GeSi5N8 in I-4, C substituting for N (next to 1 Ge and 2 Si), 1 in 16 by DFT (PBE) → calculated widest gap in the density of states around EF 2.133 eV, calculated electronic gap between occupied and empty levels 1.009 eV
tetragonal ordered Ge0.125Si0.875 in P-4m2, tetragonal, with -3% equibiaxial strain applied parallel to (001) by PBE0@PBE → calculated widest gap in the density of states around EF 1.390 eV, calculated electronic gap between occupied and empty levels 1.390 eV